First-principles data

compound & symmetry & system & method & remark & result \\
\hline
indium monosulfide (InS) & Fm-3m & - & SevenNet-l3i5 (machine-learned potential) & - & bulk modulus 47 GPa \\
In3GaO6 & R3 & +2.4% biaxial strain in the (11-20) plane, other dimensions held & DFT (PBEsol) & - & mean distance to the nearest neighbour 2.077 Å; shortest distance from In to its first shell of neighbours 2.129 Å; longest distance from In to its first shell of neighbours 2.340 Å \\
W2MoO9 & P4/mmm & at a pressure of 6 GPa & DFT (PBE) & - & lattice constant a 3.798 Å; lattice constant c 11.39 Å; density 6.142 g/cm³; mean distance to the nearest neighbour 1.897 Å; shortest distance from W to its first shell of neighbours 1.899 Å; longest distance from W to its first shell of neighbours 1.903 Å \\
In4GaN5 & R3m & - & PET-MAD-S 1.6+D3(BJ) (machine-learned potential) & - & shear modulus (Hill average) 57.65 GPa; Young's modulus (Hill average) 153.1 GPa; elastic constant C11 242.6 GPa; elastic constant C12 105.4 GPa; elastic constant C13 88.52 GPa; elastic constant C33 286.4 GPa \\
Sr2BiNbO6 & I4/m & - & HSE06@PBE & - & theoretical smallest direct gap 3.485 eV \\
Ti2W2AlC3 & P3m1 & - & PET-OMat-S (machine-learned potential) & - & shear modulus (Hill average) 136.6 GPa; Young's modulus (Hill average) 336.6 GPa; elastic constant C11 396.6 GPa; elastic constant C12 123.1 GPa; elastic constant C13 122.2 GPa; elastic constant C33 357.6 GPa \\
β-LiPb & - & - & PBE+D3(BJ) & doubtful & energy relative to the P-6m2 order -93.84 meV/atom \\
Sc3Ga3WO12 & R3 & - & DFT (PBE) & - & theoretical smallest direct gap 3.418 eV \\
YSbTeSe & R3m & lattice parameters set to YBiTeSe values & r2SCAN+rVV10 & - & density of states within about 0.2 eV of the Fermi level 0.467 states/eV per atom; mean Fermi velocity 4.225 10⁵ m/s \\
Na3As-type rubidium arsenide & - & +2% biaxial strain parallel to (0001) & PBEsol+D3 & - & volume 42.0 Å³ per atom \\
Ti4CN3 & Pmmm & at a pressure of 6 GPa & GFN1-xTB (tight binding) & - & volume 9.2 Å³ per atom \\
WMoSe4 & - & sheet, +3% biaxial strain in its plane & PBE+SOC & - & theoretical band gap 0.99 eV \\
Ti2NbCN2 & Imm2 & - & PET-OMAD-S (machine-learned potential) & without LO-TO splitting & highest zone-center phonon frequency 683 cm⁻¹ \\
thallium metavanadate (TlVO3) & Pbcm & - & PBE+U & - & largest spin moment on one atom 0.000 μB \\
Pt3IrGe2Si2 & Pm & - & PET-OMat-S (machine-learned potential) & without LO-TO splitting & highest zone-center phonon frequency 385 cm⁻¹ \\
Zr2SbAs3S12 & Pm & - & DFT (PBE) & - & formation energy -0.44 eV per atom \\
WGeSi & Ibam & +2.4% [010] uniaxial strain & DFT (r2SCAN) & - & volume 14.5 Å³ per atom \\
Ni2AuSn & P4/mmm & - & DFT (PBE) & without LO-TO splitting & highest zone-center phonon frequency 201 cm⁻¹ \\
Nb3VO8 & P2/m & -3% biaxial strain parallel to (001) & DFT (PBE) & - & density of states within about 0.4 eV of the Fermi level 0.445 states/eV per atom; spin polarisation near the Fermi level 34.18 %; largest spin moment on one atom 1.703 μB; energy relative to the unstrained cell 16.31 meV/atom; mean in-plane stress, positive in tension -7.370 GPa \\
SrFe2SnO6 & P4/mmm & - & DFT (r2SCAN) & - & net magnetic moment 0.77 μB per atom \\
CsBa2PI2 & P-6m2 & +2.25% shear strain between [0001] and [11-20] & PBE+D3 & - & energy relative to the unstrained cell 0.793 meV/atom; shear stress 0.251 GPa \\
In6GaAlN8 & P3m1 & -1.5% [0001] uniaxial strain & GFN1-xTB (tight binding) & - & volume 15.9 Å³ per atom \\
HfTiO4 & Cm & - & GLLB-SC & - & theoretical smallest direct gap 5.513 eV \\
AlGa & P4/mmm & - & rVV10 & - & volume 17.7 Å³ per atom \\
Al4TeSSe2 & - & sheet & PBE+D3(BJ) & doubtful & electron affinity 3.74 eV \\
InGaSe2 & - & sheet & DFT (PBEsol) & doubtful & hole mass (harmonic mean over directions) 4.258 m_e \\
MnNiF4 & Cmmm & - & DFT (PBEsol) & not the ground state & formation energy -1.92 eV per atom \\
L12 Ni3Pt & Pm-3m & - & rSCAN & - & volume 11.9 Å³ per atom \\
Ga5Al3N8 & Cm & +1.5% [001] uniaxial strain & PBE0@PBE & - & theoretical band gap 4.55 eV \\
MgFeClBr3 & - & sheet, +4% uniaxial strain in its plane, at right angles to a shortest lattice vector, other dimensions held & HSEsol & - & net magnetic moment 0.67 μB per atom \\
Ge2MoCrTe6 & - & sheet & DFT (PBE) & - & net magnetic moment 0.60 μB per atom \\
InGa3S4 & P3m1 & (0001) biaxial strain, ε_∥ = +2%, ε_⊥ = 0 & rev-vdW-DF2 & - & hole mass (harmonic mean over directions) 0.324 m_e; energy relative to the unstrained cell 6.177 meV/atom; mean in-plane stress, positive in tension 2.253 GPa \\